formula & space group & theory & result \\
\hline
C$_{4}$H$_{10}$Cl$_{4}$O$_{2}$W & Cc & r2SCAN+rVV10 & effective hole mass parallel to a 25 m0 \\
BaNd2BeO5 & P21/c & DFT-r2SCAN & m$_{h}$* along b 1.5 m0; m$_{h}$* along c 3.3 m0; effective hole mass parallel to a 3.8 m0 \\